When kesterite-type Ag2ZnGeS4 is calculated with r2SCAN meta-GGA, the dNN(Ge–S) is 2.23 Å, the dNN(Zn–S) is 2.33 Å and the dNN(Ag–S) is 2.54 Å.
When TiTaN in P3m1 is calculated with r2SCAN meta-GGA, the dNN(Ti–N) is 2.10 Å and the dNN(Ta–N) is 2.17 Å.
When ZnSnSbAs in R3m, rhombohedral is calculated with r2SCAN+rVV10, the dNN(Zn–As) is 2.49 Å, the dNN(Sn–As) is 2.58 Å and the dNN(Zn–Sb) is 2.79 Å.
We ran r2SCAN meta-GGA on CuMoO3F2 in P21/m, monoclinic and found that its dNN(Mo–O) is 1.73 Å, its dNN(Cu–O) is 1.89 Å and its dNN(Cu–F) is 1.92 Å.